First-principles data

Within r²SCAN+rVV10, tetragonal (P42/nmc) ZrO2 with Si on 6.25% of the cation sites, with the dopants filling adjacent cation planes in turn, normal to the polar phase's c axis (stress-free, Zr30Si2O64 cell) is found to have an average transverse effective charge Z*_T of Si of 3.85 e, an average transverse effective charge Z*_T of Zr of 5.42 e and an average transverse effective charge Z*_T of O of -2.66 e.